Calculations on intermetallic MoNi₃Cu₂Pd₂ (space group #6) (2 + 2 superlattice) with r2SCAN yield a mass density of 10.18 g/cm³, a ⟨d_NN⟩ of 2.504 Å, a lattice parameter along the a axis of 7.276 Å, a unit-cell edge length b of 3.716 Å, a unit-cell parameter c of 7.387 Å and an interaxial angle β in the conventional cell of 90.20 °.
With HSE06, we obtain for MgCdAt₄ (space group #17) (4 + 4 superlattice) a mass density of 5.559 g/cm³, a ⟨d_NN⟩ of 2.869 Å, a lattice parameter along the a axis of 6.891 Å, a unit-cell edge length b of 24.58 Å, a unit-cell parameter c of 6.889 Å and an average distance from Mg to its 4 nearest neighbors of 2.844 Å.
With PBEsol, we obtain for intermetallic CoNiCuSn (space group #38) (1 + 1 superlattice) a mass density of 9.791 g/cm³, a ⟨d_NN⟩ of 2.520 Å, a lattice parameter along the a axis of 4.212 Å, a unit-cell edge length b of 5.215 Å, a unit-cell parameter c of 9.262 Å and an average distance from Ni to its 12 nearest neighbors of 2.614 Å.
With r2SCAN, we obtain for Hf2Pd2Ni2ZnGa (space group P-4m2) (1 + 1 superlattice) a mass density of 11.46 g/cm³, a ⟨d_NN⟩ of 2.682 Å, an average distance from Ga to its 8 nearest neighbors of 2.682 Å and an average distance from Zn to its 8 nearest neighbors of 2.688 Å.
Calculations on Cd₂Hg₂SeTe₃ (space group #156) (2 + 2 superlattice) with r2SCAN yield a mass density of 6.673 g/cm³, a ⟨d_NN⟩ of 2.780 Å, a lattice parameter along the a axis of 4.571 Å, a unit-cell parameter c of 14.96 Å, an average distance from Cd to its 4 nearest neighbors of 2.796 Å and an average distance from Hg to its 4 nearest neighbors of 2.810 Å.
With r2SCAN, we obtain for Sc2HfZrN4 (space group P4/mmm) (1 + 1 superlattice) a mass density of 7.456 g/cm³, a ⟨d_NN⟩ of 2.245 Å, a lattice parameter along the a axis of 3.199 Å, a unit-cell parameter c of 9.043 Å, an average distance from Hf to its 6 nearest neighbors of 2.248 Å and an average distance from Zr to its 6 nearest neighbors of 2.275 Å.
Calculations on TiSiO4 (space group I41/amd) with HSE06 yield a mass density of 4.033 g/cm³, a ⟨d_NN⟩ of 1.675 Å, a lattice parameter along the a axis of 6.257 Å, a unit-cell parameter c of 5.887 Å and an average distance from Ti to its 8 nearest neighbors of 2.090 Å.
With r2SCAN, we obtain for Cu6SiGe (space group Pmm2) (1 + 1 superlattice) a mass density of 8.318 g/cm³, a ⟨d_NN⟩ of 2.531 Å, a lattice parameter along the a axis of 4.126 Å, a unit-cell edge length b of 5.207 Å, a unit-cell parameter c of 4.479 Å and an average distance from Ge to its 12 nearest neighbors of 2.584 Å.
With r2SCAN, we obtain for K2Au4AsP (space group Pc) (2 + 2 superlattice) a mass density of 6.461 g/cm³, a ⟨d_NN⟩ of 2.661 Å, a lattice parameter along the a axis of 8.128 Å, a unit-cell edge length b of 8.097 Å, a unit-cell parameter c of 8.529 Å and an interaxial angle β in the conventional cell of 117.1 °.
With PBEsol, we obtain for CrMnAsP (space group Pm) (1 + 1 superlattice) a mass density of 6.900 g/cm³, a ⟨d_NN⟩ of 2.309 Å, a lattice parameter along the a axis of 5.413 Å, a unit-cell edge length b of 3.135 Å, a unit-cell parameter c of 6.036 Å and an interaxial angle β in the conventional cell of 90.25 °.
Calculations on HfTiNi₃CuGa₂ (space group #156) (1 + 1 superlattice) with r2SCAN yield a mass density of 9.139 g/cm³, a ⟨d_NN⟩ of 2.459 Å, a lattice parameter along the a axis of 4.035 Å, a unit-cell parameter c of 7.801 Å, an average distance from Hf to its 14 nearest neighbors of 2.845 Å and an average distance from Ti to its 14 nearest neighbors of 2.788 Å.
Calculations on Y₆ZnCdN₂ (yttrium zinc cadmium nitride) (space group #123) (1 + 1 superlattice) with r2SCAN yield a mass density of 5.658 g/cm³, a ⟨d_NN⟩ of 2.570 Å, a lattice parameter along the a axis of 5.035 Å, a unit-cell parameter c of 8.557 Å, an average distance from Zn to its 8 nearest neighbors of 3.144 Å and an average distance from Cd to its 8 nearest neighbors of 3.144 Å.
Calculations on intermetallic Sc₄RuAg₂Ga (space group #166) with r2SCAN yield a mass density of 6.279 g/cm³, a ⟨d_NN⟩ of 2.830 Å, a lattice parameter along the a axis of 4.730 Å, a unit-cell parameter c of 23.20 Å and an average distance from Ag to its 14 nearest neighbors of 3.091 Å.
With r2SCAN, we obtain for intermetallic IrSnPb (space group #129) (1 + 1 superlattice) a mass density of 12.43 g/cm³, a ⟨d_NN⟩ of 2.792 Å, a lattice parameter along the a axis of 4.598 Å, a unit-cell parameter c of 6.549 Å, an average distance from Sn to its 4 nearest neighbors of 2.722 Å and an average distance from Pb to its 4 nearest neighbors of 2.930 Å.
Calculations on HfNbSi₂C₄ (space group #6) (2 + 2 superlattice) with r2SCAN yield a mass density of 6.370 g/cm³, a ⟨d_NN⟩ of 1.932 Å, a lattice parameter along the a axis of 6.157 Å, a unit-cell edge length b of 3.300 Å, a unit-cell parameter c of 9.636 Å and an interaxial angle β in the conventional cell of 90.30 °.
Calculations on SiGeS4 (space group I-4) (1 + 1 superlattice) with r2SCAN yield a mass density of 2.733 g/cm³, a ⟨d_NN⟩ of 2.148 Å, a lattice parameter along the a axis of 5.609 Å, a unit-cell parameter c of 8.845 Å, an average distance from Si to its 4 nearest neighbors of 2.131 Å and an average distance from Ge to its 4 nearest neighbors of 2.232 Å.